crystal & case & functional & remark & vacuum work function [eV] \\
\hline
lanthanum(II) bromide (LaBr2) & sheet & PBE & - & 4.00 \\
Nb2MoReSeS7 & sheet, -1.5% biaxial strain in its plane & revPBE & doubtful & 5.28 \\
TiSTe & sheet, +2% uniaxial strain along a shortest lattice vector & r2SCAN & doubtful & 5.03 \\
VTe2 & sheet & LDA & doubtful & 4.84 \\